## α-quartz SiO2(0001) with 9.7 geminal silanols per nm², then modified (added HCl: 0.7 per nm²), recoil ejection of HCl from the surface, kick along the outward normal to the group HCl as a whole, which has no covalent bonds to the surface and whose Cl is outermost, 1.44 nm² cell at 0 K
r2SCAN results
Cl-H bond length within the group (before the kick): 1.34 Å
H-O distance at its nearest contact with the surface (before the kick): 1.62 Å
total Bader charge of the group before recoil: -0.02 e
initial Bader charge of the Cl recoil atom: -0.48 e